Calculations on the (110) surface of HgBeS₂ (space group I-42d) (7.7 Å film) with r2SCAN meta-GGA yield a calculated Eg^dir of 2.508 eV.
With r2SCAN meta-GGA, we obtain for neutral K on the Cs site in PdKCsH₂ (space group I4mm) (25-atom cell, from the pure elements) a formation energy of -0.10 eV.